Simulation summary

At the r²SCAN+U level, MgMn4O8 (magnesium manganese oxide) [R-3m, rhombohedral] shows a volume of 11.2 Å³/atom. According to r²SCAN, the Ti-Mn-Co-Rh compound TiMnCoRh [F-43m, cubic] has a volume of 13.6 Å³/atom. At the r²SCAN+U level, Co3OF5 [Pm, monoclinic] shows a volume of 11.2 Å³/atom. According to r²SCAN, the U-Rh-Sn compound U2Rh2Sn [P4/mbm, tetragonal] has a volume of 21.1 Å³/atom.